Task: estimate the GGA-PBEsol result for CoMo5W2 (#47).
Answer: bulk modulus K 279 GPa

Task: estimate the GGA-PBEsol result for Ni3MnFe (#44).
Answer: atomic volume 10.8 Å3/atom

Q: What does r2SCAN+SOC give for OsCsF6 (#166) (-0.5% uniaxial strain along [1-100])?
A: The net magnetization is 0.36 μB per atom.

Q: What does TM give for Cd2SiO4 (I4/mmm)?
A: The calculated min. direct gap is 2.032 eV.

Task: estimate the GGA-PBEsol result for OsTa5 (#123).
Answer: bulk modulus K 243 GPa

Task: estimate the HSE result for RuCrTa2 (#123).
Answer: atomic volume 15.0 Å3/atom

Q: What does HSE give for AlGaCu2S4 (#82) (+1.5% uniaxial strain along [110]) (remark: doubtful: the cell may not be fully relaxed)?
A: The axial stress under uniaxial loading (tensile positive) is 1.579 GPa.

Q: What does GGA-PBEsol give for Pt2Ca3Sr2 (#12)?
A: The minimum optical phonon frequency ω_min at the Γ point (imaginary modes negative) is 54.13 cm^-1.